[evGW@r²SCAN] monoclinic PtTeF2 [P21/m]: calculated band gap = 2.1 eV
[DD-r²SCANH] LiScAlBiO6 [R3]: calculated band gap = 3.5 eV
[r²SCAN] orthorhombic WVSiN [Pmm2]: formation energy = -0.3 eV per atom
[r²SCAN] trigonal B2Al4P5As [P3m1], under biaxial strain of +0.75% in the (0001) plane: volume = 18 Å³ per atom